Compound; Space group; Method; Remark; ΔEf [eV per atom]
ZrWPtS6; P3m1; r²SCAN+rVV10; -; -0.96
Na3BiSe4; I-42m; WC; doubtful: it includes the strain energy of another functional's geometry; -0.54
Ta4W5; P-3m1; PET-OMat-S (machine-learned potential); -; -0.10
WNi2; Immm; OFR2; -; -0.08
Ga6P3AsSb2; P3m1; DFT-PBEsol; -; -0.23
Al5As2P3; R3m; LAK; doubtful: it includes the strain energy of another functional's geometry; -0.68
In6P5Sb; C222; vdW-DF2; doubtful: it includes the strain energy of another functional's geometry; -0.14
GeSnS2; Amm2; r²SCAN-L; doubtful: it includes the strain energy of another functional's geometry; -0.35
Nb6V4CrFe; C2/m; PET-OMat-S (machine-learned potential); -; 0.03
Sc2NS; R-3m; DFT (LDA); -; -2.23
Lu3HfPd4; Cm; r²SCAN+SOC; doubtful: it includes the strain energy of another functional's geometry; -0.88
WVPd4; P4/mmm; DFT-HSE06; doubtful: it includes the strain energy of another functional's geometry; -0.17
Ca2ZnAs2; Cmc21; SevenNet-0 (machine-learned potential); -; -0.99
MgCd2HgTe4; P-42m; DFT (LDA); -; -0.37
calcium thioaluminate (CaAl2S4); I422; DFT-r2SCAN; -; -1.62
Zr2ZnN; P63/mmc; WC; doubtful: it includes the strain energy of another functional's geometry; -1.14
AuBiW2O8; P-1; DFT-r2SCAN; -; -1.78
SrCaZnTeO6; Cm; r²SCAN+D3(BJ)-ATM; doubtful: it includes the strain energy of another functional's geometry; -2.27
FeAlGa; Fdd2; SOGGA; -; -0.31
Ag5Al3; Cmmm; DFT-r2SCAN; -; -0.02
Nb2WC2; R3m; rVV10; doubtful: it includes the strain energy of another functional's geometry; -0.36
SrAg2GaS4; I-42m; DFT-HSE06; doubtful: it includes the strain energy of another functional's geometry; -0.87
Ga2S2Te; I41md; PET-OMAD-S (machine-learned potential); -; -0.56
CsRbLi2Zn2S4; C2; DFT-PBEsol; -; -1.13